{"formula": "Te5Se", "sg": "P2/c, No. 13", "case": "temperature: 300, bands: hse06, carriers: holes, doping: 19", "xc": "phonons at Γ and the response to a field (r²SCAN)", "static permittivity, as AMSET was given it": 14.4, "polar phonon's effective energy [meV]": 9}
{"formula": "CdSb2", "sg": "P2_1/c, No. 14", "xc": "phonons at Γ and the response to a field (r²SCAN+rVV10)", "static permittivity, as AMSET was given it": 15.4, "polar phonon's effective energy [meV]": 11}
{"formula": "AgAuSb2Te2", "sg": "Cc, No. 9", "case": "temperature: 600, bands: hse06, carriers: holes, doping: 19", "xc": "phonons at Γ and the response to a field (r²SCAN+rVV10)", "static permittivity, as AMSET was given it": 33.6, "polar phonon's effective energy [meV]": 12}
{"formula": "PbSn3Se4", "sg": "P2_1/m, No. 11", "xc": "phonons at Γ and the response to a field (r²SCAN+rVV10)", "static permittivity, as AMSET was given it": 34.2, "polar phonon's effective energy [meV]": 20}
{"formula": "Cd2AuGaTe4", "sg": "I-42m, No. 121", "case": "temperature: 600, bands: hse06, carriers: holes, doping: 19", "xc": "phonons at Γ and the response to a field (r²SCAN+rVV10)", "static permittivity, as AMSET was given it": 14.0, "polar phonon's effective energy [meV]": 16}
{"formula": "YScTe3Se", "sg": "P-1, No. 2", "case": "temperature: 600, bands: hse06, carriers: electrons, doping: 19", "xc": "phonons at Γ and the response to a field (r²SCAN)", "static permittivity, as AMSET was given it": 21.7, "polar phonon's effective energy [meV]": 22}
{"formula": "CdInGaSnO6", "sg": "R3", "case": "temperature: 300, bands: hse06, carriers: electrons, doping: 19", "xc": "phonons at Γ and the response to a field (r²SCAN)", "static permittivity, as AMSET was given it": 13.9, "polar phonon's effective energy [meV]": 65}
{"formula": "Sn2TeS", "sg": "Pmn2_1, No. 31", "case": "temperature: 900, bands: hse06, carriers: holes, doping: 19", "xc": "phonons at Γ and the response to a field (r²SCAN+rVV10)", "static permittivity, as AMSET was given it": 32.5, "polar phonon's effective energy [meV]": 21}
{"formula": "Mg11SnAs8", "sg": "P-3m1", "case": "temperature: 900, bands: hse06, carriers: electrons, doping: 19", "xc": "phonons at Γ and the response to a field (r²SCAN+rVV10)", "static permittivity, as AMSET was given it": 28.5, "polar phonon's effective energy [meV]": 27}
{"formula": "Sr2HgSn", "sg": "Fm-3m, No. 225", "case": "temperature: 600, bands: hse06, carriers: electrons, doping: 19", "xc": "phonons at Γ and the response to a field (r²SCAN)", "static permittivity, as AMSET was given it": 72.1, "polar phonon's effective energy [meV]": 11}
{"formula": "PbCu2O2", "sg": "C2/c, No. 15", "case": "temperature: 600, bands: hse06, carriers: holes, doping: 19", "xc": "phonons at Γ and the response to a field (r²SCAN+U)", "static permittivity, as AMSET was given it": 13.9, "polar phonon's effective energy [meV]": 28}
{"formula": "Sr3SnI2", "sg": "C2/m", "case": "temperature: 900, bands: hse06, carriers: electrons, doping: 19", "xc": "phonons at Γ and the response to a field (r²SCAN+rVV10)", "static permittivity, as AMSET was given it": 13.9, "polar phonon's effective energy [meV]": 15}
{"formula": "LaIn3S6", "sg": "P2_1/m, No. 11", "xc": "phonons at Γ and the response to a field (r²SCAN)", "static permittivity, as AMSET was given it": 20.9, "polar phonon's effective energy [meV]": 31}
{"formula": "HgZnTe2", "sg": "P-4m2, No. 115", "xc": "phonons at Γ and the response to a field (r²SCAN)", "static permittivity, as AMSET was given it": 16.8, "polar phonon's effective energy [meV]": 12}
{"formula": "Cu4SnP10", "sg": "R3m, No. 160", "case": "temperature: 600, bands: hse06, carriers: electrons, doping: 19", "xc": "phonons at Γ and the response to a field (r²SCAN)", "static permittivity, as AMSET was given it": 16.0, "polar phonon's effective energy [meV]": 12}
{"formula": "La3InPo6", "sg": "Cmc2_1, No. 36", "case": "temperature: 900, bands: hse06, carriers: holes, doping: 19", "xc": "phonons at Γ and the response to a field (r²SCAN)", "static permittivity, as AMSET was given it": 16.8, "polar phonon's effective energy [meV]": 16}
{"formula": "Cd2Se3S", "sg": "Pc, No. 7", "xc": "phonons at Γ and the response to a field (r²SCAN+rVV10)", "static permittivity, as AMSET was given it": 15.0, "polar phonon's effective energy [meV]": 19}
{"formula": "full-Heusler Sr2AuBi", "case": "temperature: 600, bands: hse06, carriers: electrons, doping: 19", "xc": "phonons at Γ and the response to a field (r²SCAN+rVV10)", "static permittivity, as AMSET was given it": 32.6, "polar phonon's effective energy [meV]": 14}
{"formula": "TlAgCd2Te4", "sg": "Pmn2_1, No. 31", "case": "temperature: 300, bands: hse06, carriers: electrons, doping: 19", "xc": "phonons at Γ and the response to a field (r²SCAN+rVV10)", "static permittivity, as AMSET was given it": 13.7, "polar phonon's effective energy [meV]": 17}
{"formula": "YSc2Au3Sb4", "sg": "I-42d, No. 122", "case": "temperature: 600, bands: hse06, carriers: holes, doping: 19", "xc": "phonons at Γ and the response to a field (r²SCAN+rVV10)", "static permittivity, as AMSET was given it": 37.1, "polar phonon's effective energy [meV]": 17}
{"formula": "CsCu2NbTe4", "sg": "C2, No. 5", "case": "temperature: 300, bands: hse06, carriers: electrons, doping: 19", "xc": "phonons at Γ and the response to a field (r²SCAN+rVV10)", "static permittivity, as AMSET was given it": 9.0, "polar phonon's effective energy [meV]": 9}
{"formula": "In2Se3", "sg": "Cc, No. 9", "case": "temperature: 600, bands: hse06, carriers: electrons, doping: 19", "xc": "phonons at Γ and the response to a field (r²SCAN+rVV10)", "static permittivity, as AMSET was given it": 22.9, "polar phonon's effective energy [meV]": 16}
{"formula": "AuS", "sg": "P2_1/c, No. 14", "case": "temperature: 600, bands: hse06, carriers: holes, doping: 19", "xc": "phonons at Γ and the response to a field (r²SCAN+rVV10)", "static permittivity, as AMSET was given it": 16.7, "polar phonon's effective energy [meV]": 14}
{"formula": "Au3ScO6", "sg": "P-1", "case": "temperature: 900, bands: hse06, carriers: electrons, doping: 19", "xc": "phonons at Γ and the response to a field (r²SCAN)", "static permittivity, as AMSET was given it": 11.5, "polar phonon's effective energy [meV]": 43}
{"formula": "Sn3As3P", "sg": "I213", "case": "temperature: 900, bands: hse06, carriers: holes, doping: 19", "xc": "phonons at Γ and the response to a field (r²SCAN)", "static permittivity, as AMSET was given it": 16.5, "polar phonon's effective energy [meV]": 26}
{"formula": "BaAc2ZnTe5", "sg": "I4/mcm, No. 140", "case": "temperature: 900, bands: hse06, carriers: electrons, doping: 19", "xc": "phonons at Γ and the response to a field (r²SCAN)", "static permittivity, as AMSET was given it": 24.5, "polar phonon's effective energy [meV]": 14}
{"formula": "ZnAs", "sg": "P21/c", "case": "temperature: 300, bands: hse06, carriers: electrons, doping: 19", "xc": "phonons at Γ and the response to a field (r²SCAN)", "static permittivity, as AMSET was given it": 21.0, "polar phonon's effective energy [meV]": 20}
{"formula": "In3AsSe6", "sg": "P-1, No. 2", "xc": "phonons at Γ and the response to a field (r²SCAN+rVV10)", "static permittivity, as AMSET was given it": 16.4, "polar phonon's effective energy [meV]": 20}
{"formula": "Si41C39", "sg": "P-4", "case": "temperature: 900, bands: hse06, carriers: holes, doping: 19", "xc": "phonons at Γ and the response to a field (r²SCAN)", "static permittivity, as AMSET was given it": 10.0, "polar phonon's effective energy [meV]": 119}
{"formula": "SnGeTe2", "sg": "R3m, No. 160", "case": "temperature: 900, bands: hse06, carriers: holes, doping: 19", "xc": "phonons at Γ and the response to a field (r²SCAN)", "static permittivity, as AMSET was given it": 90.3, "polar phonon's effective energy [meV]": 17}
{"formula": "Cu3Au3Ta2Te8", "sg": "R3m", "case": "temperature: 900, bands: hse06, carriers: electrons, doping: 19", "xc": "phonons at Γ and the response to a field (r²SCAN+rVV10)", "static permittivity, as AMSET was given it": 9.9, "polar phonon's effective energy [meV]": 12}
{"formula": "BaSnP2", "sg": "I-42d, No. 122", "case": "temperature: 600, bands: hse06, carriers: electrons, doping: 19", "xc": "phonons at Γ and the response to a field (r²SCAN+rVV10)", "static permittivity, as AMSET was given it": 17.9, "polar phonon's effective energy [meV]": 24}